Task: estimate the r2SCAN on an unrelaxed geometry taken from a crystal result for gaseous Ni(C13H14) (C13H14 has SMILES c1c[cH-]c(CCCc2ccc[cH-]2)c1) (from the crystal with space group P21/c, 4 formula units per primitive cell).
Answer: energy of the S = 0 state relative to the S = 1 state 91 kJ/mol